Simulation summary

Q: What does HSE06 give for the C-Sc pair (C_O–Sc_Hf) in monoclinic HfO2 (charge +2, spin 1/2, on the O site with 3 Hf at a mean 2.08 Å, about C1 symmetry, nucleus: Hf with 7 O at 2.07 to 2.21 Å, 2.9 Å from the atom with the most spin)?
A: The site spin magnetisation (Voronoi-cell integration) is 0.010 electrons, the p-orbital spin population in the atom's PAW sphere is 0.001 electrons and the atomic d spin population ρd (PAW sphere) is 0.008 electrons.

Q: What does r2SCAN give for the P-vacancy pair (P_Si–V_O) in zircon (O4SiZr) (minimum-energy configuration at every charge state) (remark: the supercell may bias an open shell's anisotropy; not checked against measurements)?
A: The minimum principal component of the elastic dipole tensor for q = 0 (positive = expansive) is -3.9 eV, the intermediate eigenvalue of the elastic dipole tensor in charge state 0 (positive for lattice expansion) is -0.7 eV and the largest eigenvalue of the defect force-dipole tensor at charge 0 (positive when the defect expands the lattice) is 1.4 eV.

Q: What does HISS give for Mo incorporated on the Ga sublattice in monoclinic Ga2O3 (6-fold O-coordinated Ga site, mean distance 2.00 Å, total magnetic moment 1 μB for q = +2 and 2 μB for q = +1) (remark: the host also self-traps holes; such values missed their lab check)?
A: The vertical photoluminescence energy for hole capture at charge +1 is 1.29 eV and the vertical excitation energy from the VBM to the defect level, initial charge state +2 is 3.52 eV.

Task: estimate the rev-vdW-DF2 result for the band of the free N-H stretch of hydrogen-bonded NH2 bonded to Si (one mode per cell) at the reacting site before the step N-HfCl(NH2)2* + NH3 → N-Hf(NH2)3* + HCl (earlier: HfCl4 binds at N-H and loses Cl as HCl, then NH3 replaces the grafted group's Cl with NH2, releasing HCl (twice)) on β-Si3N4(0001) with 6.0 NH2/nm² and 6.0 NH/nm² (simulation cell of 1.5 nm²) (remark: such values missed their lab check in r2SCAN+rVV10).
Answer: harmonic frequency 3444 cm⁻¹

Task: estimate the r2SCAN result for an O atom (bonded to 2 In, 1 Ga and 1 Zn; 3.70 Å from the defect) at interstitial H (charge +1; as a hydroxyl; nearest metals Ga at 2.4 Å, In at 2.6 Å, Ga at 2.7 Å, Ga at 2.7 Å and In at 3.2 Å) in amorphous mixed oxide of indium, gallium and zinc in the atomic proportions 3:2:1 (remark: such values missed their lab check; a learned potential made the glass; the sign means little, as η is near 1).
Answer: C_Q (e²qQ/h) of ¹⁷O -2.49 MHz and asymmetry parameter η of the electric field gradient tensor 0.90

Q: What does PBEsol with a finer k-mesh on r²SCAN+rVV10 geometries give for a shorted capacitor of polar (Pca21) HfO2 (001) between W(110) electrodes (8 cation planes thick, bcc W strained to fit the film, abrupt single-domain model, polarization counted from cubic fluorite, with 1/2 H added for each outermost cation at its top interface, polarized away from the top interface) (remark: not checked against measurements; includes any change in the interface's reconstruction)?
A: The energy change from the stoichiometric interface, relative to H2 at 0 K, uncorrected is -0.52 eV per H added.

Task: estimate the r²SCAN ΔSCF result for Ag incorporated on the Mg sublattice in periclase (MgO) (charge -1, atom: Mg with 6 O at 1.95 to 2.12 Å, 4.3 Å from the defect) (remark: such values missed their lab check, which had only other elements; the frozen core may make Mg's shifts 10 to 20% too large).
Answer: Mg 2p XPS chemical shift relative to the defect-free host -0.68 eV, initial-state term of ΔEB(Mg 2p) (defective minus perfect crystal) -0.61 eV and final-state term of the Mg 2p CLS (referenced to the defect-free bulk) -0.07 eV

Q: What does LAK on r²SCAN geometries give for an H atom (of a hydroxyl; nearest O at 0.982 and 1.80 Å; its O has Ga at 1.92 Å (which has 4 O), Zn at 2.03 Å (4 O), Zn at 2.25 Å (5 O)) at an O vacancy holding two H (charge +2; as one H on metal and a hydroxyl; the missing O was bonded to 4 Zn; nearest metals Zn at 1.8 Å, Zn at 1.9 Å, Zn at 2.1 Å, Zn at 2.4 Å and Zn at 3.4 Å) in Ga-Zn-O in the amorphous phase (Ga:Zn at. ratio 1:2) (remark: such values missed their lab check, which had only other elements; a learned potential made the glass)?
A: The electric quadrupole coupling constant C_Q of the ²H nucleus is 0.235 MHz and the asymmetry parameter η of the electric field gradient tensor is 0.08.

Task: estimate the TASK on r²SCAN geometries result for tetragonal SnO2 (P42/mnm) doped with 5.7×10²⁰ cm⁻³ As (2.08% of the Sn sites) (regularly spaced neutral dopants, constrained to the pristine r2SCAN cell, no SO coupling) (remark: not checked against measurements).
Answer: εF − εc 0.759 eV

Q: What does transition-state theory on RPBE with PBEsol's prefactor give for an individual Au atom on the (100) surface of Pd (remark: the same calculation in r2SCAN+rVV10 missed its lab check on barriers; the slab's magnetism may be an artefact; the prefactor is assumed, and may be tenfold off)?
A: The atomic exchange rate per path, adatom with surface atom, at 25 °C is 0.0056 s⁻¹, the atomic exchange rate per path, adatom with surface atom, at 100 °C is 4.7 s⁻¹, the atomic exchange rate per path, adatom with surface atom, at 250 °C is 10000 s⁻¹ and the atomic exchange rate per path, adatom with surface atom, at 400 °C is 740000 s⁻¹.

Q: What does ωB97X-D3(BJ) give for Rh(hfac)(CO)2 + HCl → RhH(hfac)Cl(CO)2 (gas phase, oxidative addition) (hfac: hexafluoroacetylacetonate)?
A: The activation entropy ΔS‡ at 298 K and 1 bar for the singlet pathway from isolated reactants is -134.9 J/(mol K) and the ZPE correction to the singlet barrier height measured from the isolated reactants is -0.8 kJ/mol.

Q: What does optB86b-vdW give for a bilayer of GaSe-type In2SeTe (Se-In-In-Te from the bottom) sliding from AbbA BaaB to AbbA CbbC stacking (anion positions in capital letters, lowest atomic plane first) (remark: not checked against measurements)?
A: The a (constrained to the monolayer lattice constant aML) is 4.169 Å, the change in the vacuum-to-vacuum electric potential difference, top minus bottom is -17.9 mV and the out-of-plane 2D switchable polarisation (magnitude of ΔPz/2) is 0.079 pC/m.

Q: What does RPBE//rev-vdW-DF2 give for Hf(N(CH3)2)2(NH2)Cp adsorbed on Hf/N-terminated HfN(100) (remark: the same calculation in rev-vdW-DF2 missed its lab check)?
A: The E_f (vs. Hf(s), CH4(g), NH3(g), H2(g)) is 8.41 eV.

Q: What does r2SCAN give for polar orthorhombic (Pca21) Hf0.5Zr0.5O2 with Sr on 6.25% of the cation sites and Ta on 12.5% of the cation sites (stress-free, one quasi-random Hf13Zr13Ta4Sr2O64 cell, single domain, axis 1 the long one and 3 along the polarization as counted from fluorite) (remark: not checked against measurements)?
A: The C44 is 79 GPa, the C55 is 67 GPa and the C66 is 104 GPa.

Q: What does RPBE on r²SCAN geometries give for Cu impurity in orthorhombic IrSi (iridium silicide) in Pnma, No. 62 (rich limits from the elemental reference phases or the onset of spontaneous vacancy formation, neglecting secondary compound phases) (remark: not checked against measurements)?
A: The Ir-rich equilibrium activation enthalpy of interstitial diffusion, with its most stable site as the zero of energy is 1.89 eV and the Si-rich equilibrium activation enthalpy of interstitial diffusion, with its most stable site as the zero of energy is 3.22 eV.

Task: estimate the RPBE on rescaled rev-vdW-DF2 geometries result for inward diffusion of O at the Al/Ir-terminated IrAl(110) surface (the most weakly bound atom of an adsorbed layer of 9.8 O atoms/nm² (5 per cell), with the others left on the surface, from its most stable site up to 2.15 Å deep to that 2.15 to 4.3 Å deep) (remark: not checked against measurements; the saddle leads to a state with a displaced host atom; not the effective barrier, as the route passes a lower minimum that would trap the atom).
Answer: saddle-point energy relative to the initial site, ZPE not included 2.37 eV

Task: estimate the r2SCAN result for Cd incorporated on the Zr sublattice in ordered Hf0.5Zr0.5O2 in Cmmm, No. 65.
Answer: no. of unpaired electrons for defect charge +1 1, no. of unpaired electrons for defect charge 0 0.0, no. of unpaired electrons for defect charge -1 1 and no. of unpaired electrons for defect charge -2 0.0

Q: What does r2SCAN give for C on Al's site next to Ga on Al's site in α-Al2O3 in R-3c (in its lowest form at each charge) (remark: the supercell may bias an open shell's anisotropy; not checked against measurements)?
A: The rate of change of the formation energy with equibiaxial tensile strain in (001), charge +2, Fermi level at the top of the valence band is 112 meV/%, the strain sensitivity of the defect formation energy under [100] uniaxial tensile stress, signed minimum over orientations (q = +2, Fermi level at VBM) is 28 meV/% and the formation energy change per unit tensile strain under [100] uniaxial stress, highest value over orientations, q = +2, EF at the valence band maximum is 53 meV/%.

Task: estimate the LAK on r²SCAN geometries result for an O atom (bonded to 2 In and 1 Zn; to 3 In without the defect; 2.07 Å from the defect) at an O vacancy (charge +2; the missing O was bonded to 2 In, 1 Ga and 1 Zn; nearest metals Zn at 2.3 Å, Ga at 2.3 Å, In at 2.4 Å, In at 2.4 Å and Zn at 3.7 Å) in amorphous InGaZnO4 (cooled at 3 K/ps) (remark: such values missed their lab check; a learned potential made the glass).
Answer: C_Q (e²qQ/h) of ¹⁷O 4.35 MHz

Q: What does DD-r²SCAN give for the Ga-N pair (Ga_Ge–N_Ge) in diamond-cubic Ge (minimum-energy configuration at every charge state)?
A: The E(−/2−) - E_VBM is 0.63 eV, the dε(-1/-2)/dP, referenced to the VBM is 30 meV/GPa and the pressure derivative of the (-1/-2) level depth below the conduction-band minimum is 18 meV/GPa.

Q: What does optB88-vdW on rev-vdW-DF2 geometries give for an ordered monolayer of the phosphonic acid C12H27O3P (R-PO(OH)2 → RPO3* + H2, R = dodecyl) on clean Al(111) (remark: not checked against measurements; a thicker slab binds a little more weakly; a small difference, which magnifies errors; at one density or more, the molecules pull a cation off the surface, and may etch it)?
A: The grafting energy per additional molecule between grafting densities of 4.15 and 4.84 nm⁻² (negative = favourable) is -11.3 eV.

Q: What does ωB97X-D3(BJ) give for the gas-phase Hf(C2H5)Cl3 + Zn(C2H5)2 ligand-exchange product complex before dissociation into Hf(C2H5)2Cl2 and Zn(C2H5)Cl (S = 0)?
A: The Hf–Cl distance (bond broken in the reaction) is 2.59 Å, the Mayer bond index of the Hf-Cl bond that the reaction cleaves is 0.54, the Zn–C distance (bond broken in the reaction) is 4.71 Å, the Mayer bond index of the Zn-C bond that the reaction cleaves is 0.00, the d(Hf–C) for the bond formed by the reaction is 2.19 Å and the Mayer bond order (MBO) of the Hf–C bond created during the reaction is 1.03.

Task: estimate the PW6B95-D3(BJ)//ωB97X-D3(BJ) result for the pre-reaction complex of the gas-phase ligand exchange WBr5 + SiH(CH3)3 → WHBr4 + SiBr(CH3)3 (multiplicity = 2) (remark: not checked against measurements; strong spin-orbit coupling is left out).
Answer: enthalpy relative to the separated reactants at 298 K -54.8 kJ/mol

Task: estimate the RPBE//rev-vdW-DF2 result for the reaction AlCl3* → AlCl2* + Cl* on Al-terminated RuAl(100) precovered with 2.5 acac per nm² (1.61 nm² cell, acac: acetylacetonate) (remark: the saddle has no imaginary mode on a rigid slab).
Answer: reaction barrier measured from the adsorbed reactant 0.32 eV

Q: What does HSE06 on r²SCAN geometries give for an O atom (bonded to 2 In, 1 Ga and 1 Zn; 3.13 Å from the defect) at an O vacancy (charge 0; the missing O was bonded to 3 In and 1 Ga; nearest metals In at 1.7 Å, In at 2.3 Å, Ga at 2.5 Å, Ga at 2.8 Å and In at 2.8 Å) in amorphous mixed oxide of indium, gallium and zinc in the atomic proportions 2:3:1 (remark: such values missed their lab check; a learned potential made the glass)?
A: The C_Q (e²qQ/h) of ¹⁷O is -3.67 MHz.

Task: estimate the LAK on r²SCAN geometries result for AlAs:Zn (F-43m, [Zn] = 1.4×10²¹ cm⁻³, 6.25% of the Al sublattice) (regularly spaced neutral dopants, constrained to the pristine r2SCAN cell, no SO coupling) (remark: not checked against measurements).
Answer: distance of EF below the VB edge (undoped host, equal number of holes, jellium countercharge) 0.230 eV

Q: What does HISS give for Tc on In's site in zinc-blende InP in F-43m (net spin 2 μB at charge +2 and 1 μB at charge +1) (remark: such values missed their lab check)?
A: The emission linewidth at 0 K for electron capture by the +2 charge state is 0.13 eV.

Task: estimate the r²SCAN ΔSCF on r²SCAN+rVV10 geometries result for an Al atom (bonded to 3 N, and to Co of the surface) of intact adsorbed Al(NMe2)3 on bare CoSi2(111), ending in a Si-Co-Si trilayer (coverage 0.91 per nm²) (remark: not checked against measurements).
Answer: core-level Al 2p3/2 binding-energy shift (relative to Al bonded to 3 N in gaseous Al(NMe2)3, after adding the adsorbate-free surface's work function) -0.17 eV, initial-state part of the Al 2p3/2 shift (relative to Al bonded to 3 N in gaseous Al(NMe2)3, after adding the adsorbate-free surface's work function) 2.23 eV and final-state (screening) part of the Al 2p3/2 shift (relative to Al bonded to 3 N in gaseous Al(NMe2)3, after adding the adsorbate-free surface's work function) -2.40 eV

Q: What does r²SCAN on HSE06 geometries give for the O-vacancy pair (O_P–V_Ga) in zinc blende GaP (charge 0, spin 1, about C3v symmetry, nucleus: O with 3 Ga at 1.99 Å, part of the defect, 4.25 Å from the atom with the most spin)?
A: The ¹⁷O quadrupolar coupling constant CQ is 7.19 MHz and the site spin magnetisation (Voronoi-cell integration) is 0.003 electrons.

Task: estimate the HSE06-D3(BJ)//r²SCAN+rVV10 result for the etch step *TiF + HCl(g) → *TiF-Cl + H (on 1 O) (HCl splitting its H-Cl bond) on fluorinated (110) facet of rutile-phase TiO2 bearing 5.2 terminally bonded and 5.2 bridge-bonded fluorine atoms per nm² (cell area 1.15 nm²) (remark: not checked against measurements; sensitive to the slab's thickness; the surface is metastable, as it has a lower form).
Answer: binding energy of the reactant on the surface before reaction (negative if bound) -0.25 eV and reaction energy relative to the separated reactants 1.22 eV

Q: What does PBEsol give for the Te-vacancy pair (Te_Si–V_Si) in zinc blende CSi (ground-state configuration along the migration path) (remark: depends on the cell's size; not checked against measurements)?
A: The relaxation volume of the defect with charge 0 is -2.5 Å^3.

Task: estimate the TASK result for Se on the N site of a two-Si-coordinated N dangling bond near the interface of Si3N4 on the polar surfaces of GaN (5.4 Å inside the a-Si3N4 layer, measured from interface 1 with the Ga-face (0001) of GaN) (remark: one site in one model; a metastable level in HSE06; the defect moves or rebonds away from this site; the same calculation in HSE06 missed its lab check).
Answer: Et − Ev (+2/+1), GaN 1.38 eV